Computed values

Compound; Space group; System; Method; Remark; Result
H⁺ release from aqueous [Pb(C2H3O2)(H2O)3]⁺ with elimination of H2O to form dissolved [Pb(C2H3O2)(OH)(H2O)]; -; ligand, in any protonation state: acetate; PBE0-D3(BJ)/SMD//B3LYP-D4 with 12 explicit outer waters; "the same calculation in ωB97M-V/SMD missed its lab check; the method's mean absolute error on like measurements is 2.2 log units"; acid dissociation exponent at 25 °C 5.6
wurtzite BeO; P63mc, hexagonal; silicon incorporated on the beryllium sublattice (SiBe), neutral; r²SCAN + T-matrix; not checked against measurements; lowest phonon scattering resonance frequency (sharp or broad) from phase-shift analysis 3.2 THz
fluorinated monoclinic HfO2(-111), with 18.3 F per nm²; -; one impact of a neutral 25 eV Cl atom, incident along the normal, aimed at a point 0.1 Å from the highest Hf atom, on a line that passes 0.54 Å from F 1.8 Å above the top and 0.10 Å from Hf at the top, slab at 0 K, at the moment of the greatest force on the projectile; r²SCAN molecular dynamics; one trajectory, not a mean; "force on the incident particle 26.3 eV/Å; projectile–F nearest-neighbor distance 1.32 angstrom; depth of the projectile relative to the highest host atom (positive below, negative above) -2.71 angstrom; projectile's kinetic energy 12.21 eV"
short-circuited Ta(110)/wurtzite Ga0.67Sc0.33N(0001)/Ta(110) capacitor; -; 8 cation planes thick, ordered alloy with zigzag chains of the rarer cation, bcc Ta strained to fit the film, single domain; r²SCAN+rVV10; "not checked against measurements; the electrode is strained by up to 6.4%; an interface reacted; rough, as the potential in the film isn't linear"; electric displacement field at the center of the film 115.6 μC cm⁻²
Zr(NEtMe)4 adsorbed on fluorinated bixbyite In2O3(111), with 3.4 bridging F per nm²; -; coverage 0.56 per nm², intact; ωB97M-V//r²SCAN+rVV10; "not checked against measurements; a bond of the surface opens"; adsorbate binding energy E_b (more negative = stronger binding) -2.97 eV
(Na, Ta) co-substituted perovskite CaTiO3 (4 Na on Ca sites and 4 Ta on Ti sites per 8 formula units); -; one quasi-random cell, stress-free, space group P1, pseudocubic axes a ≤ b ≤ c; DFT (LDA); not checked against measurements; "unit cell parameter a 3.801 angstrom; unit cell parameter b 3.814 angstrom; c-axis length 3.816 angstrom; cell volume per formula unit 55.32 Å³"
GeTe; R3m, rhombohedral; polar rhombohedral structure, in tension along [10-1-1], other stresses relaxed; DFT-r2SCAN; -; "deformation energy ΔE at 1% strain in tension 0.4 meV per atom; deformation energy ΔE at 2.5% strain in tension 1.9 meV per atom; deformation energy ΔE at 5% strain in tension 6.5 meV per atom; deformation energy ΔE at 5.6% strain in tension 8.0 meV per atom; deformation energy ΔE at 6.2% strain in tension 9.5 meV per atom; deformation energy ΔE at 6.9% strain in tension 11.1 meV per atom"
single Ga adatom on a MoSe2 monolayer; -; -; transition-state theory on r²SCAN+rVV10; "this method missed its lab check on barriers; the program warned about an electronic state; may depend on the cell and k-mesh; only a scale, as the barrier is under 3 kT"; jump rate per path along the easiest diffusion direction at 400 °C 3.1e+11 s⁻¹
Ti5Si3 (titanium silicide); P63/mcm, hexagonal; rhodium incorporated on the titanium sublattice (RhTi), the lowest of the inequivalent sites, rich limits set by the pure elements or spontaneous vacancies, ignoring other compounds; PBEsol on r²SCAN geometries; not checked against measurements; "solution energy of Rh under Ti-rich conditions, relative to bulk Rh -0.01 eV; solution energy of Rh under Si-rich conditions, relative to bulk Rh -1.36 eV"
amorphous ternary oxide containing gallium and zinc in a mole ratio of 1 to 2; -; "O atom (neighbours Ga at 1.87 Å (which has 4 O), Ga at 1.95 Å (4 O), Zn at 2.07 Å (4 O), Zn at 2.16 Å (4 O); 2.89 Å from the defect) at an O vacancy (charge +2; the missing O was bonded to 3 Zn; nearest metals Zn at 2.1 Å, Zn at 2.7 Å, Zn at 2.7 Å, Ga at 3.2 Å and Zn at 3.3 Å), 1 eV broadening, energy scale calibrated to ZnO's measured peak"; LAK with a full core hole on r²SCAN geometries; "such values missed their lab check; a learned potential made the glass; includes a lasting rearrangement of the glass"; "rising-edge energy at 0.25 Mb in the O K-edge absorption spectrum 532.49 eV; O K-edge XAS intensity-weighted average energy (IWAE, 528–548 eV) 538.71 eV; energy position of peak 1 of 3 in the O K-edge X-ray absorption near-edge structure 534.7 eV; O K-edge NEXAFS peak energy (2nd peak out of 3) 539.2 eV; hν at O K-edge XAS peak 3 of 3 546.6 eV"
near-interface B_Ge in the GeO2/Ge(001) system; -; 3.6 Å into the Ge from interface 1; DFT-HSE06; "one site in one model; shallow levels aren't counted"; q for all E_F within the Ge band gap -1 e
H_i in a-In-Ga-Zn-O (In:Ga:Zn = 1:3:2); -; 168-atom sample no. 8; HSE06 + transition-state theory with r²SCAN prefactors; "a learned potential made the glass; the activation energy is too high, to judge by measurements"; log10 D_0 (cm²/s), q = +1, 100–400 °C -1.4